Calculated properties

compound & system & method & remark & result \\
\hline
Si-doped BP (F-43m, 3.12% of B sites substituted, 1.3×10²¹ cm⁻³) & non-SOC calculation, ordered array of neutral impurities, host at its undoped r2SCAN lattice constants & LAK on r2SCAN geometries & not checked against measurements & ΔEV on doping (host-core aligned) -0.047 eV; unfolded spectral weight of the valence band maximum 99 %; Si character of the VBM 1.2 %; dopant-induced CB edge shift (host-core reference) -0.125 eV; conduction-band-edge spectral weight after doping 99 %; Si character at the bottom of the conduction band 3.4 % \\
BAs (F-43m) with Mg replacing 1.56% of the B atoms (5.7×10²⁰ cm⁻³) & non-SOC calculation, ordered array of neutral impurities, host at its undoped r2SCAN lattice constants & HSE06 on r2SCAN geometries & not checked against measurements & ΔEV on doping (host-core aligned) 0.217 eV; unfolded spectral weight of the valence band maximum 76 %; Mg character of the VBM 1.8 %; dopant-induced CB edge shift (host-core reference) 0.033 eV; conduction-band-edge spectral weight after doping 97 %; Mg character at the bottom of the conduction band 0.3 % \\
InN in the P63mc structure containing 8.9×10²⁰ silicon impurities per cubic centimeter on 2.78% of the indium lattice positions & non-SOC calculation, ordered array of neutral impurities, host at its undoped r2SCAN lattice constants & TASK on r2SCAN geometries & not checked against measurements & ΔEV on doping (host-core aligned) -0.033 eV; unfolded spectral weight of the valence band maximum 89 %; Si character of the VBM 0.1 %; dopant-induced CB edge shift (host-core reference) -0.070 eV; conduction-band-edge spectral weight after doping 99 %; Si character at the bottom of the conduction band 0.9 % \\
GaSb (F-43m) with Se replacing 3.12% of the Sb atoms (5.5×10²⁰ cm⁻³) & periodically arranged neutral impurities, cell dimensions from r2SCAN+rVV10 for the undoped crystal, no spin-orbit interaction & DFT-r2SCAN & not checked against measurements & ΔEV on doping (host-core aligned) -0.077 eV; unfolded spectral weight of the valence band maximum 97 %; Se character of the VBM 1.2 %; dopant-induced CB edge shift (host-core reference) -0.143 eV; conduction-band-edge spectral weight after doping 96 %; Se character at the bottom of the conduction band 2.5 % \\
wurtzite-phase CdS (P6_3mc) with an Br concentration of 2.8×10²⁰ cm⁻³ (1.39% of the S sites) & periodically arranged neutral impurities, cell dimensions from r2SCAN+rVV10 for the undoped crystal, no spin-orbit interaction & DFT-r2SCAN & not checked against measurements & ΔEV on doping (host-core aligned) -0.018 eV; unfolded spectral weight of the valence band maximum 98 %; Br character of the VBM 0.1 %; dopant-induced CB edge shift (host-core reference) -0.028 eV; conduction-band-edge spectral weight after doping 99 %; Br character at the bottom of the conduction band 0.4 % \\
ZnSe (F-43m) with Al on 6.25% of the Zn sites (1.4×10²¹ cm⁻³) & periodic array of neutral dopants, at the undoped r2SCAN lattice, no spin-orbit coupling & TASK on r2SCAN geometries & not checked against measurements & ΔEV on doping (host-core aligned) -0.133 eV; unfolded spectral weight of the valence band maximum 95 %; Al character of the VBM 0.2 %; dopant-induced CB edge shift (host-core reference) -0.133 eV; conduction-band-edge spectral weight after doping 100 %; Al character at the bottom of the conduction band 2.8 % \\
Zn2SnO4 (P4122) doped with Ge on 3.12% of the Zn sites (7.7×10²⁰ cm⁻³) & ordered array of neutral impurities, 6 nearest-neighbor O, pure host's r2SCAN lattice, local symmetry 2, spin-orbit coupling neglected & DFT-r2SCAN & not checked against measurements; another form is close in energy, and other methods may prefer it & ΔEV on doping (host-core aligned) -0.029 eV; unfolded spectral weight of the valence band maximum 90 %; Ge character of the VBM 0.0 %; dopant-induced CB edge shift (host-core reference) -0.165 eV; conduction-band-edge spectral weight after doping 97 %; Ge character at the bottom of the conduction band 2.4 % \\
Sn-doped InAs (F-43m, 6.25% of As sites substituted, 1.1×10²¹ cm⁻³) & periodically arranged neutral impurities, cell dimensions from r2SCAN+rVV10 for the undoped crystal, no spin-orbit interaction & DFT-r2SCAN & not checked against measurements & ΔEV on doping (host-core aligned) 0.298 eV; unfolded spectral weight of the valence band maximum 80 %; Sn character of the VBM 15 %; dopant-induced CB edge shift (host-core reference) 0.201 eV; conduction-band-edge spectral weight after doping 95 %; Sn character at the bottom of the conduction band 2.4 % \\
ZnTe (F-43m) with Cu replacing 3.12% of the Zn atoms (5.6×10²⁰ cm⁻³) & periodically arranged neutral impurities, cell dimensions from r2SCAN+rVV10 for the undoped crystal, no spin-orbit interaction & LAK on r2SCAN geometries & not checked against measurements & ΔEV on doping (host-core aligned) 0.151 eV; unfolded spectral weight of the valence band maximum 86 %; Cu character of the VBM 12 %; dopant-induced CB edge shift (host-core reference) 0.036 eV; conduction-band-edge spectral weight after doping 98 %; Cu character at the bottom of the conduction band 0.4 % \\
SrTiO3 in the cubic Pm-3m structure with 6.25% of the Sr atoms replaced by Y (1.0×10²¹ cm⁻³) & non-SOC calculation, ordered array of neutral impurities, host at its undoped r2SCAN lattice constants & TASK on r2SCAN geometries & not checked against measurements; forms that distort the whole host were lower & ΔEV on doping (host-core aligned) -0.047 eV; unfolded spectral weight of the valence band maximum 99 %; Y character of the VBM 0.1 %; dopant-induced CB edge shift (host-core reference) 0.071 eV; conduction-band-edge spectral weight after doping 100 %; Y character at the bottom of the conduction band 0.4 % \\
2H-stacked MoS2 (P63/mmc) in which hafnium substitutes for 4.17% of the molybdenum atoms (impurity density 7.7×10²⁰ cm⁻³) & periodically doped bulk layered solid, neutral dopants, cell held at the pristine r2SCAN+rVV10 size and shape, no spin-orbit interaction & TASK on r2SCAN+rVV10 geometries & not checked against measurements; its carriers just fill a band of the ordered array, and might be free in a random alloy & ΔEV on doping (host-core aligned) 0.133 eV; unfolded spectral weight of the valence band maximum 87 %; Hf character of the VBM 2.5 %; dopant-induced CB edge shift (host-core reference) 0.035 eV; conduction-band-edge spectral weight after doping 93 %; Hf character at the bottom of the conduction band 0.2 % \\
GaN in the P63mc structure containing 6.1×10²⁰ phosphorus impurities per cubic centimeter on 1.39% of the nitrogen lattice positions & non-SOC calculation, ordered array of neutral impurities, host at its undoped r2SCAN lattice constants & TASK on r2SCAN geometries & not checked against measurements & ΔEV on doping (host-core aligned) 0.051 eV; unfolded spectral weight of the valence band maximum 95 %; P character of the VBM 8.7 %; dopant-induced CB edge shift (host-core reference) 0.045 eV; conduction-band-edge spectral weight after doping 98 %; P character at the bottom of the conduction band 0.5 % \\